First-principles data

Crystal & Case & Theory & Remark & ⁷¹Ga quadrupolar coupling constant C_Q [MHz] & EFG asymmetry parameter η \\
\hline
amorphous InGaZnO4 & Ga atom (neighbours O at 1.90, 1.94, 2.02 and 2.15 Å; H at 1.56 Å; nearest metal Ga at 2.95 Å; 1.56 Å from the defect) at an O vacancy holding one H (charge -1; as H on metal; the missing O was bonded to 2 Ga and 1 Zn; nearest metals Ga at 1.9 Å, Zn at 2.5 Å, Ga at 2.9 Å, Ga at 3.1 Å and In at 3.6 Å) & HSE06 on r2SCAN geometries & such values missed their lab check; a learned potential made the glass; metals trap two of the electrons, and in HSE06 such forms are almost never as stable as charge +1; includes a lasting rearrangement of the glass & -25.8 & 0.73 \\